DFT results

linear response in PBEsol gives LaZn2Al2 (space group I4/mmm) a total EPC strength of 0.26.

r²SCAN with spin-orbit coupling gives lanthanum nickel carbide (space group Amm2) a mean spin-splitting energy ⟨ΔE⟩ at EF (r²SCAN) of 57 meV.

a calculation of effective masses (r²SCAN on HSE06's structure, without spin-orbit coupling) gives ilmenite-type zinc metasilicate (space group R-3) an average hole effective mass of 3.37 m₀, a m*_DOS,e of 0.37 m₀, a minimum directional electron effective mass of 0.32 m₀, an effective electron mass mn* in the direction of largest mass of 0.41 m₀, a splitting between the lowest and next conduction bands at the conduction band minimum of 3.27 eV and a DOS effective mass md* for holes of 12.87 m₀.

r²SCAN+rVV10 gives Si3AsP2Cl3 (space group P31m) a m*_DOS,e of 2.15 m₀, a minimum directional electron effective mass of 0.23 m₀, an effective electron mass mn* in the direction of largest mass of 2.70 m₀, a splitting between the lowest and next conduction bands at the conduction band minimum of 0.97 eV, a DOS effective mass md* for holes of 1.48 m₀ and a smallest principal effective mass of holes of 0.85 m₀.

r²SCAN+rVV10 predicts that PrRuRh2B2 (space group P6_222) has a mass density of 9.73 g/cm3, an energy above the convex hull of competing phases of 1 meV/atom and a DOS at EF of 0.31 per eV per atom.

r²SCAN+rVV10 predicts that ScBi3 (space group R-3m) has a formation enthalpy of -0.25 eV/atom.

r²SCAN+rVV10 predicts that ordered MnI1.5Br0.5 (space group P3m1) has a smallest splitting between the lowest and next conduction bands near the conduction band minimum of 0.66 eV and a minimum splitting between the top two valence bands near the VBM of 0.00 eV.

r²SCAN gives tetragonal CsAuCl3 perovskite a mass density of 4.74 g/cm3, an energy above the convex hull of competing phases of -21 meV/atom and an E_coh of 2.87 eV/atom.

HSE predicts that FeAsTe (space group P21/c) has a calculated smallest direct band-gap energy Eg,dir of 1.61 eV.

r²SCAN+rVV10 gives NaFeSe2 (space group C2/c) a largest site-resolved magnetic moment of 3.35 Bohr magnetons and a spontaneous magnetization of 0.00 T.

HSE predicts that BaPb4Se5 (space group I4/mmm) has a calculated VBM–CBM gap of 1.30 eV.

r²SCAN+rVV10 predicts that K3AcI6 (space group R-3) has a mass density of 3.64 g/cm3, an energy above the convex hull of competing phases of 62 meV/atom and an E_coh of 3.22 eV/atom.

r²SCAN gives PbPO3F (space group Cc) a net spin moment of 0.00 Bohr magnetons per atom.

PBEsol, harmonic gives KAgBi2S4 (space group R-3m) an ω_max (PBEsol phonons) of 267 cm⁻¹, a largest imaginary phonon frequency from PBEsol (shown as negative, 0 if none) of 0 cm⁻¹, a PBEsol frequency of the lowest zone-center optical mode (imaginary given as negative) of 34 cm⁻¹, an Ag-projected mean phonon frequency from PBEsol of 68 cm⁻¹, a single-axis r.m.s. vibration amplitude of silver at 298 K calculated with the PBEsol functional of 0.135 angstrom and a single-axis r.m.s. vibration amplitude of silver at 0 K calculated with the PBEsol functional of 0.0498 angstrom.

GGA-PBEsol predicts that Sc2OsPt (space group Fm-3m) has a room-temperature resistivity of 4.8 uOhm cm.

r²SCAN gives K7Nb6SbO21 (space group Cm) (ISPIN = 1) a mean atomic volume of 12.8 Å³ per atom.

r²SCAN predicts that Na5Sb2H (space group R3m) has a mean atomic volume of 26.5 Å³ per atom.

r²SCAN gives TcBe2 (space group P-62m) a formation enthalpy of -0.28 eV/atom.

RPBE against the same mixture predicts that fluorite-type copper dialuminide (compare: mixture) has a ΔE_RPBE vs. competing-phase mixture of -47 meV/atom.

r²SCAN gives scandium metaphosphate (space group R32) a net spin moment of 0.00 Bohr magnetons per atom.

GGA-PBEsol gives HfBH (space group R-3m) a room-temperature resistivity of 5.8 uOhm cm.

r²SCAN, averaged at 300 K gives LiAgO (space group Cmme) an average hole effective mass of 0.78 m₀.

r²SCAN gives MgPdPt (space group Imm2) a mass density of 11.62 g/cm3, an E_coh of 4.38 eV/atom and a DOS at EF of 0.459 per eV per atom.

r²SCAN predicts that lithium scandium tetrafluoride (space group P2/c) has a mean atomic volume of 11.2 Å³ per atom.

an independent-particle absorption spectrum (r²SCAN+rVV10, shifted to HSE06's gap) predicts that Sr2Sb2O2S3 (space group C2/m) has a birefringence Δn at 589 nm of 1.755, a real part of the complex refractive index at 589 nm of 3.43 and a calculated absorption onset offset E_onset − Eg of 0.15 eV.

r²SCAN, of the electrons alone gives SrAl2Se4 (space group Cccm) an index of refraction of 2.212 and a refractive index anisotropy (Δn) of 0.151.

r²SCAN+rVV10 gives RaGe2Br6 (space group R32) a formation enthalpy of -1.13 eV/atom.

r²SCAN, from the optical spectrum gives PdBr2F (space group Immm) a conduction-electron plasma energy of 3.26 eV.

r²SCAN predicts that LiSc2Os (space group Fm-3m) has a mean atomic volume of 17.2 Å³ per atom.

r²SCAN predicts that L12 LaPb3 has a mass density of 10.43 g/cm3, an energy above the convex hull of competing phases of -18 meV/atom, an E_coh of 3.65 eV/atom and a DOS at EF of 0.74 per eV per atom.

r²SCAN predicts that NbW3 (space group Fm-3m) has a mean atomic volume of 16.3 Å³ per atom.

r²SCAN+rVV10 gives PdScO2 (space group P6_3/mmc) a calculated VBM–CBM gap of 0.00 eV.